Simulation summary

| Compound | Case | Method | Remark | net Ir atom uptake per ALD cycle at 400 °C [atoms/nm²] |
|---|---|---|---|---|
| thermal ALD of Ir on Ir(111) using sequential pulses of Ir(hfac)(CO)₂, O₃ and H₂ | doses: 10 Pa for 2 s then 100 Pa for 10 s then 100 Pa for 10 s, with 5 s purges, hfac: hexafluoroacetylacetonate | a mean-field microkinetic model on optB88-vdW//rev-vdW-DF2 (worse than guessing on published processes) | this model missed its lab check; the model has no sink for the precursor's carbon, so any that stays limits growth; self-limited growth; the outcome rests on a by-product's vapour pressure, which is very unsure | 1.0 |